Within HSE06-D3(BJ)//r2SCAN+rVV10, the reaction O-SiMe2(NMe2)* + H2O → O-SiMe2(OH)* + HNMe2 (co-reactant's ligand exchange; following O-H* + SiMe2(NMe2)2 → O-SiMe2(NMe2)* + HNMe2; the grafted Si is bonded to one O of the surface) on non-crystalline InGaZnO4 bearing 6.9 surface OH groups per nm² (1.16 nm² cell) (remark: not checked against measurements; one patch of a glass that a learned potential made) is found to have an energy of adsorption of the unreacted species (exothermic taken as negative) of -0.65 eV, a reaction energy from separated reactants to separated products of -0.34 eV and a net energy change from isolated reactants to isolated products at the most favorable site examined of -0.40 eV.

Within transition-state theory on PBEsol with r2SCAN+rVV10's prefactor, an isolated Mn atom adsorbed on 1L-MoS2 at +1.5% biaxial strain (remark: the same calculation in r2SCAN+rVV10 missed its lab check on barriers; functionals disagree on its spin) is found to have a single-path hopping rate in the most favourable direction at 25 °C of 3.2 s⁻¹, a single-path hopping rate in the most favourable direction at 100 °C of 810 s⁻¹, a single-path hopping rate in the most favourable direction at 250 °C of 450000 s⁻¹ and a single-path hopping rate in the most favourable direction at 400 °C of 1.5e+07 s⁻¹.

A tungsten interstitial defect (W_i) in RhSi (Pnma) was studied in RPBE on r2SCAN geometries (remark: not checked against measurements; it pushes an atom of Rh off its site), where its heat of solution of W from bulk tungsten equals 4.35 eV.

Within HSE06 on r2SCAN geometries, an O atom (bonded to 1 In and 2 Zn; 2.90 Å from the defect) at interstitial H (charge -1; as a hydroxyl; nearest metals In at 2.7 Å, Zn at 2.7 Å, Zn at 2.7 Å, Ga at 2.9 Å and Zn at 3.0 Å) in amorphous In-Ga-Zn oxide (In:Ga:Zn = 2:1:2) (remark: such values missed their lab check; a learned potential made the glass; metals trap two of the electrons, and in HSE06 such forms are almost never as stable as charge +1; includes a lasting rearrangement of the glass) is found to have a ¹⁷O quadrupole coupling C_Q (eQV_zz/h) of 5.92 MHz.

Within r2SCAN+rVV10, the reaction P-O + HCl → P-Cl + H-O of one molecule with one P-O bond in borophosphosilicate glass (Si28B6P4O75, B:P:Si = 3:2:14) (at one 1.57 Å bond picked for a low transition state, with the attacked P bonded to 4 O, and the leaving O to 1 P and 1 Si at an angle of 151° to the bond, at the transition state) (remark: the glass is a bond-switching model; other bonds change too; the highest of 3 saddles) is found to have an imaginary frequency ωi of the unstable mode in an otherwise rigid glass of 199 cm^-1, a d(P–O) between the attacked and leaving atoms of 2.21 angstrom, a separation between the P under attack and the incoming molecule's Cl of 2.03 angstrom, a distance between the attacking molecule's chlorine and the transferring hydrogen of 3.61 angstrom and a distance d(O–H) between the leaving and transferred atoms of 1.50 angstrom.

Within DFT (r2SCAN), a silicon–vacancy defect pair (Si_C–V_C) in 4H-SiC (on the quasi-cubic site of C and the quasi-cubic site of C, net spin 0 μB at charge +2 and 1 μB at charge +1) (remark: this method missed its lab check) is found to have a trap level Et − Ev (+2/+1) of 0.79 eV and a trap depth Ec − Et (+2/+1) of 1.82 eV.

Within HSE06 on r2SCAN geometries, a Ga atom (bonded to 5 O; to 4 O without the defect; 3.27 Å from the defect) at interstitial H (charge -1; as a hydroxyl; nearest metals Ga at 2.6 Å, In at 2.7 Å, Ga at 2.8 Å, Ga at 2.9 Å and Ga at 3.2 Å) in indium gallium oxide (amorphous, 1 In per 5 Ga) (remark: such values missed their lab check; a learned potential made the glass; metals trap two of the electrons, and in HSE06 such forms are almost never as stable as charge +1; includes a lasting rearrangement of the glass) is found to have a gallium-71 quadrupolar coupling C_Q of -17.5 MHz.

An O atom (bonded to 3 In; 3.35 Å from the defect) at interstitial H (charge -1; as H on metal; nearest metals In at 1.9 Å, In at 2.0 Å, Zn at 2.7 Å, Ga at 2.9 Å and In at 3.4 Å) in amorphous InGaZnO_x (In/Ga/Zn molar ratio 3/1/1) was studied in DFT (r2SCAN) (remark: not checked against measurements; a learned potential made the glass; usually not the lowest form at this charge; without the cell's charged background, about 0.2 eV higher per unit of positive charge; with the core hole its sign may differ), where its initial-state O 1s binding energy relative to the average for oxygen in the defect-free film equals -0.56 eV and its defect-induced initial-state shift in the O 1s binding energy of the same atom equals -0.01 eV.

Within DFT (LDA), h-BN-like Zn0.67Mg0.33O with 4.17% Ca substitution on the cation sublattice, layers constrained to be planar (stress-free, one quasi-random Zn30Mg16Ca2O48 cell) (remark: not checked against measurements) is found to have a relative energy with respect to the wurtzite phase of 42.1 meV per formula unit.

Within r2SCAN molecular dynamics, the recoil ejection of SiHO from the surface of Si0.5Ge0.5(100)-(2×1), with one H on each dimer atom, then modified (added O: 0.8 per nm²) (kick along the outward normal to the group SiHO as a whole with ligands that it shared with its neighbours, which has 1 Si-Si, 1 Si-Ge and 1 O-Si bonds to the surface and whose Si lies 1.38 Å below the highest atom, 1.22 nm² cell at 0 K, one trajectory after a recoil of 10.59 eV) is found to have a normal translational energy of SiHO at t = 90.25 fs of 1.33 eV, a normal translational energy of SiHO at t = 112.59 fs of 1.04 eV and a normal translational energy of SiHO at t = 136.32 fs of 0.90 eV.

The etch step (*NH)2(*O)SiF + HF(g) + NH3(g) → (*NH)2SiF2 + *OH + NH3(g) (HF breaking the Si-O back bond, with NH3 as the proton's relay) on amorphous Si2N2O with 1.7 NH2, 3.4 OH and 3.4 NH per nm² (at the Si that starts bonded to F at 1.59, O at 1.64, N at 1.69 and N at 1.71 Å, whose 1.64 Å bond breaks, 1.18 nm² cell) was studied in r2SCAN+rVV10 (remark: its edge-sharing tetrahedra may be unusually reactive; one patch of a glass that a learned potential made; one site of one small amorphous model; the surface is metastable, as it has a lower form), where its slab HOMO energy vs. vacuum after reaction, with any gas-phase product removed equals -5.82 eV, its lowest unoccupied eigenvalue of the reacted slab, referenced to the vacuum level, with no gas-phase products present equals -1.39 eV and its change in outward dipole moment per cell after the reaction step and removal of any gaseous product, relative to the surface before the step equals -0.18 e Å.

Within ωB97M-V//ωB97X-D3(BJ), the product complex of the gas-phase ligand exchange Ni(CH2CHCH2)Cp + SiH(CH3)3 → NiHCp + Si(CH2CHCH2)(CH3)3 (singlet) (remark: not checked against measurements) is found to have a 298 K enthalpy referenced to the isolated reactants of -21.1 kJ mol⁻¹.

Within PBEsol on HSE06 geometries, iron substituting for aluminum (Fe_Al) in wurtzite AlN (P6_3mc) (charge 0, spin 5/2, about C3v symmetry, nucleus: Al with 4 N at 1.88 to 1.90 Å, 3.09 Å from the atom with the most spin, mean of 3 alike) (remark: the isotropic part lacks core polarization) is found to have a ²⁷Al isotropic hyperfine coupling constant of 2.46 MHz and an axial part b of the aluminum-27 hyperfine interaction (A∥ = A_iso + 2b) of 0.74 MHz.

Within TASK on r2SCAN+rVV10 geometries, (001)-oriented polar orthorhombic HfO2 (space group Pca2_1) between short-circuited (110)-oriented molybdenum electrodes (8 cation planes thick, bcc Mo strained to fit the film, abrupt single-domain model, polarization counted from cubic fluorite, with 1 O added for each outermost cation at its top interface, polarized away from the top interface) (remark: the same calculation in HSE06 missed its lab check) is found to have an n-type SBH (polarization away from the interface) of 2.91 eV, an electron barrier Φe at the interface with positive bound polarization charge of 2.81 eV, a hole injection barrier at the electrode from which the polarization points away of 2.92 eV and a p-type SBH (polarization into the interface) of 3.03 eV.

Within r2SCAN+rVV10, the band of the bend of OH bonded to two Hf (the lower in wavenumber of 2 such; 2 modes per cell) at the reacting site before the step O-H* + ZrCl4 → O-ZrCl3* + HCl on hydroxylated monoclinic HfO2(-111), with 2.3 terminal OH and 2.3 bridging OH per nm² (1.3 nm² cell) (remark: not checked against measurements) is found to have an IIR per cell (E ⊥ surface) of 60 km/mol.

Within PBEsol on HSE06 geometries, Co on Zr's site in monoclinic ZrO2 (P21/c) (charge 0, spin 5/2, about C1 symmetry, nucleus: Zr with 7 O at 2.05 to 2.26 Å, 3.8 Å from the atom with the most spin) (remark: hardly checked against measurements for such a metal; the isotropic part is numerically unsure by about 3 MHz; the isotropic part lacks core polarization) is found to have an isotropic ⁹¹Zr HFCC of -4.88 MHz.